Computed values

Crystal & Case & Method & Remark & Result \\
\hline
bare Pt(111) & reaction N2H4 → NHNH2* + H* (dissociative adsorption), 1.07 nm² cell & r²SCAN+rVV10 & its electronic state is in doubt & H-N distance at the transition state (a bond that the reaction breaks) 1.54 Å; lower bound on the transition state's imaginary frequency 766 cm-1 \\
α-cristobalite SiO2(101) with 4.9 single silanols per nm² & reaction O-H* + Mn(iPr-amd)2 → O-Mn(iPr-amd)* + HiPr-amd (first ligand exchange; iPr-amd = N,N'-diisopropylacetamidinato), 1.63 nm² cell & r²SCAN+rVV10 & - & H-N distance at the transition state (a bond that the reaction forms) 1.34 Å; Mn-O distance at the transition state (a bond that the reaction forms) 2.42 Å; O-H distance at the transition state (a bond that the reaction breaks) 1.15 Å; Mn-N distance at the transition state (a bond that the reaction breaks, shorter of two) 2.11 Å; Mn-N distance at the transition state (a bond that the reaction breaks, longer of two) 2.37 Å; lower bound on the transition state's imaginary frequency 465 cm-1 \\
hydroxylated Al₂O₃(0001) of the α phase, with 15.3 bridging OH groups per nm² & reaction O-SiH(NMe2)2* + H2O → O-SiH(NMe2)(OH)* + HNMe2 (co-reactant's ligand exchange; following O-H* + SiH(NMe2)3 → O-SiH(NMe2)2* + HNMe2; the grafted Si is bonded to one O of the surface), lateral cell size 1.37 nm² & r²SCAN+rVV10 & - & H-N distance at the transition state (a bond that the reaction forms) 1.10 Å; Si-O distance at the transition state (a bond that the reaction forms) 2.18 Å; O-H distance at the transition state (a bond that the reaction breaks) 1.46 Å; Si-N distance at the transition state (a bond that the reaction breaks) 1.90 Å; lower bound on the transition state's imaginary frequency 283 cm-1 \\
amorphous InGaZnO₄ surface bearing 6.9 OH groups per nm² & reaction O-H* + O-Ta(NtBu)(NEt2)2* → (O)2Ta(NtBu)(NEt2)* + HNEt2 (later ligand exchange; following O-H* + Ta(NtBu)(NEt2)3 → O-Ta(NtBu)(NEt2)2* + HNEt2; the grafted Ta is bonded to two O of the surface), lateral cell area of 1.16 nm² & r²SCAN+rVV10 & one patch of a glass that a learned potential made & H-N distance at the transition state (a bond that the reaction forms) 1.33 Å; O-H distance at the transition state (a bond that the reaction breaks) 1.19 Å; Ga-N distance at the transition state (a bond that the reaction breaks) 3.17 Å; Ta-N distance at the transition state (a bond that the reaction breaks) 2.13 Å; lower bound on the transition state's imaginary frequency 729 cm-1 \\
β-Si₃N₄(0001) with respective NH₂ and NH surface densities of 6.0 and 6.0 nm⁻² & reaction N-Zr(NMe2)3* + N2H4 → N-Zr(NMe2)2(NHNH2)* + HNMe2 (co-reactant's ligand exchange; following N-H* + Zr(NMe2)4 → N-Zr(NMe2)3* + HNMe2; the grafted Zr is bonded to one NH and one NH2 of the surface), lateral cell size 1.50 nm² & r²SCAN+rVV10 & - & H-N distance at the transition state (a bond that the reaction forms) 1.34 Å; Zr-N distance at the transition state (a bond that the reaction forms) 2.40 Å; N-H distance at the transition state (a bond that the reaction breaks) 1.25 Å; Zr-N distance at the transition state (a bond that the reaction breaks) 2.40 Å; lower bound on the transition state's imaginary frequency 1068 cm-1 \\